Calculated properties

r2SCAN-L gives O substituting for N (site 5 of 6) in HfNb3Mo2N6 (space group P3m1) (4.17% O) a DOS near E_F (about ±0.4 eV) of 0.436 states/eV per atom.

r2SCAN+SOC gives a neutral La_Al center in AlLa₂Mg (space group P4/mmm) (32-atom host supercell) a DOS near E_F (about ±0.4 eV) of 0.826 states/eV per atom.

r2SCAN+rVV10 gives a Cu_Pt center in Pt₂CoZr (space group P4/mmm) (1 out of 16) a DOS near E_F (about ±0.4 eV) of 0.375 states/eV per atom, a spin polarization ratio near the Fermi energy of -62.15 %, a net μ_spin per cell of 6.264 Bohr magnetons and a maximum atom-resolved spin moment of 1.209 Bohr magnetons.

r2SCAN+rVV10 gives a neutral V_Mn center in Ga₂Mn₂YC (space group P4/mmm) (24-atom host supercell) a DOS near E_F (about ±0.4 eV) of 0.472 states/eV per atom, a spin polarization ratio near the Fermi energy of 11.57 %, a net μ_spin per cell of 17.25 Bohr magnetons and a maximum atom-resolved spin moment of 2.949 Bohr magnetons.

HSE06 gives NiAs-type TiS a DOS near E_F (about ±0.4 eV) of 0.421 states/eV per atom.

PBEsol gives In substituting for Zn in Nb3Ir4Zn (space group P4/mmm) (1 in 4) a DOS near E_F (about ±0.4 eV) of 0.762 states/eV per atom.

TM predicts that TaVC₂ (space group P3) has a DOS near E_F (about ±0.4 eV) of 0.475 states/eV per atom.

r2SCAN+SOC predicts that In₄Ag₆Sr (space group P3) has a DOS near E_F (about ±0.4 eV) of 0.371 states/eV per atom.

PBEsol predicts that Al substituting for Pt (site 1 of 2) in RuRh7Pt4 (space group P-3m1) (25% Al) has a DOS near E_F (about ±0.4 eV) of 1.216 states/eV per atom.

PBEsol gives a neutral Si_Al center in Al₂LaSi₂ (space group I4/mmm) (45-atom host supercell) a DOS near E_F (about ±0.4 eV) of 0.542 states/eV per atom.

LDA gives CrP (space group P-6m2) a DOS near E_F (about ±0.4 eV) of 0.552 states/eV per atom.

PBEsol gives a N_C center (next to 3 Ge and 1 Si) in Ge₃SiC (space group Cm) (1 out of 6) a DOS near E_F (about ±0.4 eV) of 0.117 states/eV per atom.

r2SCAN predicts that a Zn_Al center (3-fold site) in π-phase Al₉FeMg₃Si₅ (1 out of 18) has a DOS near E_F (about ±0.4 eV) of 0.196 states/eV per atom.

PBEsol gives a neutral B interstitial in BaCa4Zn (space group P4/mmm) (24-atom cell) a DOS near E_F (about ±0.4 eV) of 1.121 states/eV per atom.

r2SCAN+D3(BJ) gives a neutral Snᵢ center in Sn₂CuAu (space group P1) (24-atom host supercell) a DOS near E_F (about ±0.4 eV) of 0.353 states/eV per atom.

BLYP predicts that In₂SbSe (space group C2/m) has a DOS near E_F (about ±0.4 eV) of 0.328 states/eV per atom.